DFT results

crystal	symmetry	case	method	remark	result
monoclinic TiAl	C2/m, monoclinic	(001) surface plane, 17.3 Å thick	optB86b-vdW	doubtful: it includes the strain energy of another functional's geometry	surface energy γ 2.6 J/m^2
GeSc2Te4	I-4m2	-	WC	-	volume per atom 28 Å³/atom
B2 MgLi	Pm-3m, cubic	(110) surface plane, 9.7 Å thick	PBEsol	-	surface energy γ 0.7 J/m^2
rhombohedral CdHgZn3S5	R3m, rhombohedral	(11-20) surface plane, 5.9 Å thick	PBEsol	-	calculated minimum direct band gap 1.957 eV